Ta9Co8CuGa2Ge7 [I-4m2]
functional: r2SCAN
density ρ: 11.33 g/cm^3
energy above the convex hull of competing phases: 34 meV/atom
energy of cohesion: 5.82 eV/atom

K6Cd3V4S16 [I-43d], temperature: 300
functional: r2SCAN
lattice thermal conductivity along the most conductive direction at 300 K (BTE, r2SCAN): 0.48 W/(m K)
direction-averaged phonon thermal conductivity of the isotopically pure crystal at 300 K from the Boltzmann transport equation with r2SCAN: 0.48 W/(m K)
proportion of heat-carrying phonon scattering due to four-phonon interactions in an r2SCAN BTE calculation at 300 K: 15.7 %
κ-weighted median phonon MFP (r2SCAN, BTE, 300 K): 18.4 nm
a-axis lattice thermal conductivity at 300 K (r2SCAN, phonon BTE): 0.48 W/(m K)
κ_L along b at 300 K (r2SCAN, phonon BTE): 0.48 W/(m K)

KBa2SrPOTe [Imm2]
functional: r2SCAN+rVV10
E_form: -1.83 eV/atom

Bi2Br5Cl(11-1) surface [Pm]
functional: r2SCAN+rVV10
surface energy γ: 0.23 J/m²

Li2Ti3Pd2AuAl3 [Imm2]
functional: B3LYP
calculated E_g: 1.42 eV

Ti2H3Se [P-3m1]
functional: r2SCAN
bulk elastic modulus: 51 GPa

RbAu2In3 [P-3m1]
functional: r2SCAN
E_form: -0.28 eV/atom

PtBS [P21/c], temperature: 300
functional: Boltzmann equation in PET-MAD, on a structure that the potential relaxed and DFT didn't
coherence fraction κ_C/κ_L at 300 K (MLIP, BTE): 0.28 %
four-phonon scattering rate normalized to the total rate for heat-carrying phonons at 300 K (BTE with MLP force constants): 3.5 %
mean free path above which phonons carry half of the heat at 300 K (Boltzmann transport, machine-learned potential): 165.3 nm
κ_L along a at 300 K (MLIP, BTE): 16.39 W/(m K)
lattice thermal conductivity κ_b at 300 K from BTE calculations with an ML potential: 37.44 W/(m K)
MLIP-based BTE lattice thermal conductivity along c at 300 K: 27.54 W/(m K)

NbMoO4 [Pbcn]
functional: r2SCAN+DMFT at 600 K with no U on the anions, paramagnetic, from the conductivity under 0.5 eV
remark: as a metal, which may be false
plasma energy ħω_p from σ_1(ω) below 0.5 eV in dynamical mean-field theory: 1.20 eV

Zr7Hg [Fm-3m]
functional: r2SCAN
cell volume per atom: 22.7 Å3/atom

LaTiN2 [P4/nmm]
functional: r2SCAN+rVV10
density ρ: 6.26 g/cm^3
energy above the convex hull of competing phases: 60 meV/atom
energy of cohesion: 6.43 eV/atom
DOS at E_F: 0.32 per eV per atom

K2BaMo2O8 [R3m]
functional: HSE06
calculated smallest direct band-gap energy E_g,dir: 5.89 eV

Sc4SbSeI4 [P2/m]
functional: r2SCAN
plasma frequency anisotropy ω_p,mid/ω_p,max along the principal axes: 0.84
α_sol (flat surface): 69 %
luminous transmittance in daylight (200 nm film): 3 %
plasmonic quality factor −ε_1/ε_2 at 555 nm: 0.00
spectral reflectance at 555 nm: 14 %
reflectance contrast between polarisations at 555 nm: 4 points

Cd3Sb2O8 [C2/c]
functional: r2SCAN
net spin moment: 0.00 μB per atom

Pd4ZnAl3 [P4/mmm]
functional: r2SCAN
plasma frequency anisotropy ω_p,mid/ω_p,max along the principal axes: 1
α_sol (flat surface): 24 %
luminous transmittance in daylight (10 nm film): 65 %
plasmonic quality factor −ε_1/ε_2 at 800 nm: 5.88
spectral reflectance at 800 nm: 93 %
reflectance contrast between polarisations at 800 nm: 2 points

Ga7Ti2V7O32 [P1]
functional: r2SCAN with the gap of HSE06, with independent particles
film extinction coefficient at 193 nm: 1.19
film n at 193 nm: 2.19

Li2Ca3Ge2Te4Se2 [R-3m]
functional: r2SCAN+rVV10
cell volume per atom: 26.2 Å3/atom

ZnMnTi2O6 [R3]
functional: r2SCAN+U
E_form: -2.72 eV/atom

Ag3Au2In [C2/m]
functional: r2SCAN, from the Fermi surface
⟨ħω_p⟩: 8.10 eV

BaLaSbSe [P4/mmm]
functional: HSE06
cell volume per atom: 35.8 Å3/atom

GaAl2 [P4/nmm]
functional: r2SCAN+rVV10
plasma frequency anisotropy ω_p,mid/ω_p,max along the principal axes: 1
α_sol (flat surface): 8 %
luminous transmittance in daylight (10 nm film): 7 %
plasmonic quality factor −ε_1/ε_2 at 633 nm: 2.46
spectral reflectance at 633 nm: 91 %
reflectance contrast between polarisations at 633 nm: 1 points

Cd2Se3S [P21]
functional: r2SCAN
net spin moment: 0.00 μB per atom

K4Ca3LaMn8Sn4Sb4 [P4mm]
functional: r2SCAN
density ρ: 4.57 g/cm^3
energy above the convex hull of competing phases: 37 meV/atom
energy of cohesion: 3.15 eV/atom
DOS at E_F: 0.28 per eV per atom

Ge4Se3S [R3m]
functional: r2SCAN+rVV10
modulus of rigidity (G): 26 GPa
E: 64 GPa